PBEsol ΔSCF on r²SCAN+rVV10 geometries gives a Cl atom (in Cl2H3HfN2; bonded to Hf; one of 2 alike) of the adsorbed product of the step O-HfCl3* + N2H4 → O-HfCl2(NHNH2)* + HCl (earlier: HfCl4 binds at O-H and loses Cl as HCl) on α-cristobalite SiO2(101) surface with 4.9 single silanol groups per nm² (coverage = 0.61/nm2) (remark: not checked against measurements; the product may have lower forms) a Cl 2p3/2 XPS chemical shift referenced to the Cl atom bonded to Hf in the free HfCl4 molecule of -1.65 eV.
HISS predicts that low-density amorphous InGaZnO4 (5.24 g/cm³) with an O vacancy (168-atom model no. 2) (remark: a learned potential made the glass; not checked against measurements) has a minimax barrier for long-range diffusion starting at the lowest-energy site, charge state +2 of 1.61 eV.